DFT results

- unsupported 6-cation-layer (010) slab cleaved from ferroelectric o-ZrO2 (Pca21), polar axis c, bare 2×1 supercell (54 Å²), 2 Al_Zr and 1 V_O in the middle layers: r2SCAN+rVV10 (remark: not checked against measurements; the doped film is only metastable; includes a rearrangement of a face) solution energy relative to corundum and monoclinic ZrO2 0.717 eV per Al, size of the change in the vacuum-level discontinuity caused by doping 0.04 eV